1. P in an hcp Co matrix (T = 800 K): DFT (r2SCAN) segregation free energy at grain boundaries (ΔF_seg) -0.199 eV, grain boundary segregation energy for the lowest-energy site -0.374 eV, solute misfit volume 0.210 Å3
2. film of Ta (110) on Sr-ended orthorhombic perovskite-structured SrHfO3 (010): r2SCAN+rVV10 metal–substrate distance 2.46 Å
3. Sc/CdSe (0001) metal-semiconductor junction: DFT (r2SCAN) interfacial energy -2.23 J m⁻²
4. Pd(001) on ZrSiO4(100) (zircon structure): r2SCAN+rVV10 with HSE06 band edges φBn 2.45 eV
5. Im-3m W(111) on Pnma Sn2S3(001): r2SCAN+rVV10 shortest interatomic distance across the interface 2.23 Å, interface dipole -0.84 eV
6. Fm-3m ThSe(100) on Pna21 CdP2(100): r2SCAN+rVV10 shortest interatomic distance across the interface 2.78 Å, interface dipole -0.81 eV
7. monolayer WS2 with a tetragonal MgF2 (100) overlayer: r2SCAN+rVV10 (remark: this method missed its lab check) film k-value (static, out-of-plane) 5.37
8. CaF2-type NiSi2 (110) with a cubic LaAlO3 (110) overlayer: r2SCAN+rVV10 (remark: this method missed its lab check) out-of-plane ε∞ of the film 4.47
9. P-4m2 InGaAs2(100) [zincblende (110)] on P-3m1 HfSe2(0001): r2SCAN+rVV10 with HSE06 band edges VBM of the film relative to the substrate 0.67 eV, CBM of the film relative to the substrate 0.23 eV
10. hexagonal CdSe (0001)A/α-Li2O (111) heterojunction: r2SCAN+rVV10 with HSE06 band edges VBM of the film relative to the substrate 1.07 eV, CBM of the film relative to the substrate -4.14 eV
11. crystalline Zr3WC4 gate electrode on a-Al2O3, with 7 interfacial O atoms per nm²: DFT (r2SCAN) (remark: a learned potential made the glass; this method failed its lab check) effective metal work function 4.321 eV
12. film of tetragonal Hf2Ge (112) on hexagonal BeO (0001)A: r2SCAN+rVV10 with HSE06 band edges (remark: this method failed a lab check: a barrier's change between two metals on one substrate) φBn 4.75 eV, φBp 4.85 eV
13. chalcopyrite MgGeP2 (001)/B3 BeTe (100) heterojunction, lattice match 2: r2SCAN+rVV10 (remark: not checked against measurements) VBM of the film relative to the substrate -0.76 eV, CBM of the film relative to the substrate -1.11 eV
14. AlGaAs (Al fraction 0.125)/InGaAs (In fraction 0.0625) heterojunction, pseudomorphic on GaAs(110): HSE06 + spin-orbit coupling CBM of the second layer relative to the first layer -0.130 eV, VBM of the first layer relative to the second layer -0.108 eV, calculated Eg(first layer) 1.441 eV, calculated Eg(second layer) 1.203 eV
15. tetragonal BaSe3 (100) with a trigonal Ni2In3 (0001) overlayer: r2SCAN+rVV10 shortest interatomic distance across the interface 2.46 Å, interface dipole -1.43 eV
16. cubic PbTe (110)/tetragonal SmSF (001) heterojunction: r2SCAN+rVV10 with HSE06 band edges (remark: 4f levels left out) VBM of the film relative to the substrate 2.09 eV
17. hexagonal Ru (10-11) with a trigonal GeO2 (10-10) overlayer: r2SCAN+rVV10 (remark: an idealized interface; this method failed its lab check) frozen-ion inverse interfacial capacitance -2.3 m²/F, added EOT (electronic response only) -0.8 Å
18. tetragonal InGaAs2 (001) [zincblende (100)]/cubic CuI (100) heterojunction, lattice match 2: r2SCAN+rVV10 with HSE06 band edges (remark: not checked against measurements) VBM of the film relative to the substrate -0.08 eV, CBM of the film relative to the substrate -2.08 eV
19. CuS2/diamond (001) metal-semiconductor junction: DFT (r2SCAN) interfacial energy 3.86 J m⁻²
20. cubic MgS (100) with a rhombohedral GeSb2Te4 (0001) overlayer: r2SCAN+rVV10 work of separation per unit area 0.32 J m⁻², shortest interatomic distance across the interface 3.30 Å, interface dipole -0.08 eV
21. LaScO3/LaGa0.75In0.25O3 heterojunction, pseudomorphic on Sr0.5Pb0.5Hf0.25Sn0.75O3(001): a dielectric-dependent hybrid + spin-orbit coupling (remark: this method failed a lab check: barrier for electrons) CBM of the second layer relative to the first layer -0.952 eV
22. film of CoAl (110) on B-type pentoxide-structured Ta2O5 (100): r2SCAN+rVV10 metal–substrate distance 1.38 Å
23. cubic SrZrO3 (110) with a rhombohedral MgTiO3 (10-14) overlayer: r2SCAN+rVV10 work of separation per unit area 1.33 J m⁻², shortest interatomic distance across the interface 1.90 Å, interface dipole 1.00 eV
24. Fddd TiSi2(111) on P42/mnm ZnSb2O6(100): r2SCAN+rVV10 (remark: this method failed a lab check: work of separation) work of separation per unit area 2.50 J m⁻²
25. orthorhombic IrSi (010) with a Fe2P-type Pd2Si (0001) overlayer: r2SCAN+rVV10 work of separation per unit area 3.34 J m⁻², shortest interatomic distance across the interface 2.25 Å, work function of the film minus that of the substrate -0.31 eV
26. C in place of Ge or Si at the interface of Ge on Si(110), 1.59×10¹⁴ per cm²: DFT (r2SCAN) E(impurity at interface) − E(impurity in bulk Si) -0.07 eV, E(impurity at interface) − E(impurity in bulk Ge) -0.29 eV, impurity energy in bulk germanium relative to bulk silicon 0.22 eV, change in band offsets (germanium relative to silicon) -0.01 eV
27. ZnCdSe (Zn fraction 0.875)/HgZnSe (Hg fraction 0.125) heterojunction, pseudomorphic on ZnSe(001): HSE06 + spin-orbit coupling CBM of the second layer relative to the first layer -0.185 eV, VBM of the first layer relative to the second layer -0.107 eV, calculated Eg(first layer) 2.139 eV, calculated Eg(second layer) 1.847 eV
28. largely disordered ScY gate electrode on a-ZrO2, with 2 interfacial O atoms per nm²: r2SCAN with HSE06 band edges (remark: a learned potential made the glass; doubtful) φBp 4.396 eV
29. Bi_Si substitutional impurity at the NiSi(010)∥Si(001) interface, sheet concentration of 1.69×10¹⁴ atoms/cm²: hybrid DFT (HSE06) (remark: an idealized interface; the same calculation in r2SCAN failed its lab check) electron barrier height 0.46 eV, Schottky barrier height for holes 0.69 eV
30. cubic SiGe (110) with a cubic NaCl (110) overlayer: r2SCAN+rVV10 work of separation per unit area 0.68 J m⁻², shortest interatomic distance across the interface 2.46 Å, interface dipole -1.92 eV
31. Nb/BP (110) metal-semiconductor junction: r2SCAN with HSE06 band edges (remark: this method failed a lab check: a barrier's change between two contacts on one III–V crystal; this method failed a lab check: a barrier's change between two nitrides or other such compounds on Si or Ge) φBn 1.00 eV, φBp 0.95 eV
32. crystalline Ti3Cd gate electrode on a-ZrO2: DFT (r2SCAN) (remark: a learned potential made the glass) work function of the metal surface exposed by separating the interface 3.689 eV, unrelaxed Wad 3.920 J m⁻²